First-principles data

According to HSE06 hybrid DFT, Ca_{B} in zincblende BP (remark: not checked against measurements) has an acceptor level (0/−1) above Ev of 1.42 eV and an acceptor level (0/−1) below Ec of 0.54 eV.

At the r2SCAN+rVV10//rev-vdW-DF2 level, cleavage of Si3H8* into SiH3SiH2SiH2* + H* on a CoSi2(111) slab terminated by Si and pre-covered by 0.7 iPr-dad per nm² (1.49 nm² cell, iPr-dad: 1,4-diisopropyl-1,4-diazabutadiene) (remark: the same calculation in rev-vdW-DF2 missed its lab check on clean surfaces' barriers; an adsorbed state may be short-lived) shows a reverse barrier height, Eb,rev, from products at infinite separation on the surface of 1.75 eV.

According to optB88-vdW//rev-vdW-DF2, the dissociation of adsorbed SiH3 into adsorbed SiH2 and H on Pt(111) (remark: not checked against measurements) has an energy change of the surface reaction, each species adsorbed on its own of -0.90 eV.

At the LAK on r2SCAN geometries level, 7.6×10²⁰ cm⁻³ Zn-doped SiC (polytype 3C, F-43m, Si-site dopant fraction 1.56%) (neutral dopants on a regular lattice, r2SCAN cell of the dopant-free crystal, SOC off) (remark: not checked against measurements) shows an energy shift of the bottom of the conduction band on doping, with the cores of the host atoms lined up of 0.070 eV, an unfolded spectral weight of the conduction band minimum of 98 %, a percentage contribution of zinc to the conduction band minimum (CBM) of 1.1 % and a CBM exchange splitting ΔEex (minority − majority) of 0.001 eV.

At the r2SCAN+rVV10//rev-vdW-DF2 level, SiH4 adsorbed on Si-terminated IrSi(011) (axes b < a < c) precovered with 5.1 F per nm² (1.57 nm² cell) (remark: the same calculation in rev-vdW-DF2 missed its lab check on clean surfaces; an adsorbed state may be short-lived; it may split as it lands) shows an adsorption energy E_ads (negative = bound) of -0.60 eV.

At the HSE06 hybrid DFT level, a vanadium-on-gallium substitution in monoclinic Ga2O3 (charge +1, spin 1/2, on the Ga site with 6 O at a mean 2.00 Å, about Cs symmetry, nucleus: O with 2 Ga at 1.87 to 2.01 Å and 1 V at 1.88 Å, 1.88 Å from the atom with the most spin, mean of 2 alike) shows a site-projected net spin of p character (PAW sphere) of -0.010 electrons.

According to r2SCAN with semicore states, an O atom (bonded to 2 Ga and 1 Zn at 1.88 to 1.93 Å) in amorphous Ga-Zn mixed oxide with a molar Ga-to-Zn ratio of 2:1 (quenched sample no. 7, free of defects) (remark: such values missed their lab check; a learned potential made the glass) has a ¹⁷O quadrupolar coupling constant C_Q of 5.69 MHz.

According to r2SCAN meta-GGA, Li migration by the vacancy mechanism in OsAl (Pm-3m) (on Al's site, paired with a vacancy of Al) has a net Bader charge of the Li atom in the transition state of 0.81 e, a magnetic moment of Li at the transition state of 0 μ_B, a relaxation volume ΔV_rel at the transition state of 0.7 Å^3, a closest Li-Al contact in the saddle-point configuration of 2.32 Å and a closest Li-Os contact in the saddle-point configuration of 2.53 Å.

At the HSE06 hybrid DFT level, the H_{i}–F_{O} complex in theta-Al2O3 (S = 1/2 center of charge +1 and roughly C1 symmetry, on the O site coordinated by 3 Al at 1.83 Å on average) (remark: this charge is never the stable one) shows a total spin population on the Al atoms of 0.09 electrons, a total spin population on the F atoms of 0.03 electrons, a total spin population on the H atoms of 0.51 electrons and a total spin population on the O atoms of 0.38 electrons.

At the r2SCAN on r2SCAN+rVV10 geometries level, the reaction Si-C + HBr → Si-Br + H-C of one molecule with one Si-C bond in amorphous SiOC (9 at.% C, no H, modeled as Si42C10O64) (single site chosen for low TS energy, bond length: 1.97 Å, attacked Si coordination: 2 O + 2 C, leaving C coordination: 4 Si, angles to the bond at that C: 84°, 104°, 129°) (remark: not checked against measurements; the glass is a bond-switching model) shows an insertion energy of the intact molecule from the gas phase to a site beside the bond in the empty glass of 0.05 eV.

According to transition-state theory on r2SCAN+rVV10, the reaction O-Co(C5H5)* + NH3 → O-Co(NH2)* + CpH (co-reactant's ligand exchange; following O-H* + CoCp2 → O-Co(C5H5)* + CpH; the grafted Co is bonded to one O and one OH of the surface) on silanol-terminated SiO2(101) in the α-cristobalite structure, αOH = 4.9 OH/nm² (single silanols only) (surface cell area 1.63 nm²) (remark: this method missed its lab check on barriers; a spin crossing wasn't calculated; its electronic state is in doubt; the products lie above the transition state; the reference surface isn't in its lowest form) has a common logarithm of the barrier-crossing frequency per free site, in s⁻¹, from the gas at 1 Torr and 400 °C of -1.7.

According to DFT (PBEsol), the band of the symmetric Rh-O stretch of O bonded to three Rh (one mode per cell) at the reacting site after the step OMe* → O* + CH3* (earlier: OMe is adsorbed alone) on adsorbate-free Rh(111) (1.0 nm² supercell) (remark: the product may have lower forms) has a mean internuclear distance r of the bonds taking part in the stretch of 1.983 Å.

At the ωB97M-V/SMD//B3LYP-D4 level, the second transition state in the aqueous oxidation of the Si-Si bond of SiF3-Si(SiH3)2GeH3 (a cluster model of SiGe) by peracetic acid (3 further explicit waters, etchant at 1 mol/L, multistep oxidation; at this point: Si-O forms, Si-Si breaks, O-O breaks and H transfer) shows a Wiberg bond order between the central Si and the leaving Si of 0.68, an IAO charge on the central Si atom of 1.75 e and an IAO partial charge of the leaving silicon atom of -0.17 e.

At the RPBE//r2SCAN+rVV10 level, the removal of one surface atom as GeO(g) on Ge(111) whose top Ge atoms each carry one Cl, after 7.2 O per nm² have adsorbed (surface unit cell of 1.25 nm²) (remark: not checked against measurements; a rebuilt layer, which a real surface needn't reach; an upper bound) shows a removal energy of the most easily removed site found, with surface species providing any ligands of 2.50 eV.

At the RPBE on r2SCAN geometries level, Fe_{C} in cubic ZrC (Fm-3m) (remark: not checked against measurements) shows a dissolution energy of Fe with bulk Fe and diamond as reference states of 5.04 eV.

At the HSE06 hybrid DFT level, the N_{O}–Hf_{Ge} complex in alpha-quartz GeO2 (charge +1, spin 1, about C1 symmetry, nucleus: N with 1 Ge at 1.90 Å and 1 Hf at 2.35 Å, part of the defect and with the most spin) shows a site-projected net spin of p character (PAW sphere) of 1.203 electrons.

According to r2SCAN meta-GGA, molybdenum diffusing interstitially in tetragonal W2N (I41/amd) has a net Bader charge of the Mo atom in the transition state of -0.05 e, a magnetic moment of Mo at the transition state of 0 μ_B, a relaxation volume ΔV_rel at the transition state of 25.1 Å^3, a closest Mo-N contact in the saddle-point configuration of 2.28 Å and a closest Mo-W contact in the saddle-point configuration of 2.34 Å.

At the RPBE level, a single Ni atom adsorbed at the B step edge (triangular microfacet) of Ir(111) shows a step attachment energy at the ascending step edge, relative to the terrace (negative if bound to the step) of -0.591 eV.

At the r2SCAN meta-GGA level, Ge_{Al} in hexagonal V2AlC (P63/mmc) shows a Ge magnetic moment of 0 μ_B, an Ω_rel of -1.1 Å^3, a shortest Ge-V interatomic distance of 2.70 Å and a shortest Ge-Al interatomic distance of 2.92 Å.

At the r2SCAN with semicore states level, an O atom (bonded to 4 Zn at 1.97 to 2.10 Å) in amorphous oxide with a metal composition of In:Ga:Zn = 2:1:3 (quenched sample no. 3, free of defects) (remark: such values missed their lab check; a learned potential made the glass) shows a ¹⁷O quadrupolar coupling constant C_Q of 2.49 MHz.

According to HSE06 on r2SCAN geometries, a Zn atom (bonded to 5 O; 3.73 Å from the defect) at an O vacancy (charge 0; the missing O was bonded to 2 In, 1 Ga and 1 Zn; nearest metals Ga at 1.5 Å, In at 2.1 Å, In at 2.6 Å, Zn at 2.9 Å and Zn at 3.0 Å) in amorphous oxide with a metal composition of In:Ga:Zn = 3:2:1 (remark: such values missed their lab check; a learned potential made the glass) has a ⁶⁷Zn NQCC (C_Q) of 10.9 MHz.

At the r2SCAN meta-GGA level, the Ta_{Hf}–Sn_{Hf} complex in monoclinic HfO2 (net magnetization 0 μB (q = -1), 1 μB (q = -2), metastable geometry for q = -1) (remark: from an extrapolated curve; such barriers missed their lab check, and real ones can be far lower) shows a ΔEb for electron capture, q = -1 (classical, from potential energy curves along the configuration coordinate) of 0.05 eV and a ΔEb for e⁻ capture (Marcus), initial charge state -1 of 0.05 eV.

According to r2SCAN+rVV10, a vacuum-separated Hf0.5Zr0.5O2 (010) slab containing 6 cation planes and constructed from the non-centrosymmetric orthorhombic structure (space group Pca2_1) (polar axis c, Hf and Zr in alternate planes, 2×1 cell, bare, doped with 2 La for Hf and 1 O vacancy per 53 Å² cell, dopants in the second cation layer) (remark: not checked against measurements; includes a move of the O vacancy to the surface) has an average bond-vector change from doping in cation layer 1, counting from the doped side of 0.69 Å, an average bond-vector change from doping in cation layer 2, counting from the doped side of 0.67 Å, an average bond-vector change from doping in cation layer 3, counting from the doped side of 0.44 Å, an average bond-vector change from doping in cation layer 4, counting from the doped side of 0.27 Å, an average bond-vector change from doping in cation layer 5, counting from the doped side of 0.12 Å and an average bond-vector change from doping in cation layer 6, counting from the doped side of 0.04 Å.

At the r2SCAN meta-GGA level, F-43m BP with [Si_B] = 1.3×10²¹ cm⁻³ (3.12% of B sites) (neutral dopants on a regular lattice, r2SCAN cell of the dopant-free crystal, SOC off) (remark: not checked against measurements) shows a free-electron count per dopant of 1.

According to rev-vdW-DF2, (CH3)3CNH2* → CH3C(CH2)(CH3)NH2* + H* on Ru(0001) with 3.1 Me-amd per nm² (1.59 nm² cell, Me-amd: N,N'-dimethylacetamidinate) (remark: this method missed its lab check on clean surfaces' barriers; it binds differently on the clean surface; the clean surface's cell may differ in width) has an ETS(covered) − ETS(clean), both relative to the gas phase of 1.63 eV.

At the HSE06 hybrid DFT level, the Cl_{O}–C_{O} complex in baddeleyite (ZrO2) (charge 0, spin 1/2, on the O site with 4 Zr at a mean 2.21 Å and the O site with 3 Zr at a mean 2.09 Å, about C1 symmetry, nucleus: Zr with 6 O at 2.03 to 2.22 Å and 1 Cl at 2.44 Å, 4.71 Å from the atom with the most spin) (remark: this charge is never the stable one; the sign means little, as η is near 1) shows an e²qQ/h (⁹¹Zr) of -23.5 MHz and an asymmetry parameter η of 0.93.

According to HSE06 on r2SCAN+rVV10 geometries, orthorhombic Pbca (antipolar) ZrO2 doped with La at a 6.25% cation-site fraction and O-deficient through 1.56% compensating and 3.12% uncompensated O-site vacancies (zero pressure, one Zr30La2O61 SQS) (remark: not checked against measurements) has a calculated energy gap (counting any defect levels) of 1.11 eV.

According to r2SCAN meta-GGA, a Ga atom (bonded to 4 O; 2.79 Å from the defect) at an O vacancy holding two H (charge +2; as one H on metal and a hydroxyl; the missing O was bonded to 3 Ga; nearest metals Ga at 2.0 Å, Ga at 2.1 Å, Ga at 2.3 Å, Ga at 2.8 Å and Ga at 3.1 Å) in amorphous In-Ga mixed oxide with a molar In-to-Ga ratio of 1:2 (remark: such values missed their lab check; a learned potential made the glass; the sign means little, as η is near 1) has a NQCC C_Q for Ga-71 of 21.0 MHz and an electric field gradient asymmetry parameter of 0.94.

At the r2SCAN meta-GGA level, an In atom (neighbours O at 2.01, 2.02, 2.11, 2.12 and 2.45 Å; nearest metal Ga at 3.04 Å) in amorphous In-Ga mixed oxide with a molar In-to-Ga ratio of 1:1 (quenched sample no. 7, free of defects) (remark: not checked against measurements; a learned potential made the glass) shows an initial-state ΔBE(In 1s) vs. the In mean in the defect-free film of 0.05 eV.

At the optB86b-vdW on r2SCAN geometries level, Ta_{Ni} in cubic NiSi2 (Fm-3m) (remark: not checked against measurements) shows a dissolution energy of Ta with elemental bulk Ta and Ni as reference states of 2.73 eV.

At the r2SCAN meta-GGA level, Mo on Ga's site in luzonite Ga3AlAs4 (P-43m) (an ordered alloy) shows a Q_Bader(Mo), q = +1 of 0.96 e and a Q_Bader(Mo), q = -1 of 0.69 e.

According to LAK on r2SCAN geometries, a Zn atom (neighbours O at 1.93, 2.01 and 2.06 Å; H at 1.89 Å; nearest metal In at 2.79 Å; 1.77 Å from the defect) at an O vacancy holding one H (charge 0; as H on metal; the missing O was bonded to 3 In and 1 Zn; nearest metals Zn at 1.8 Å, In at 1.9 Å, In at 2.3 Å, In at 2.3 Å and Ga at 3.5 Å) in am-InGaZnO4 (remark: not checked against measurements; a learned potential made the glass; it may ionize in a larger cell; the isotropic part lacks core polarization; this form is never the stable one in HSE06) has an isotropic HFCC of ⁶⁷Zn of 106 MHz, a principal value of A(⁶⁷Zn) with the smallest magnitude of 99.0 MHz, a ⁶⁷Zn hyperfine tensor eigenvalue of second-largest magnitude of 102 MHz and a zinc-67 principal hyperfine parameter A of largest magnitude of 118 MHz.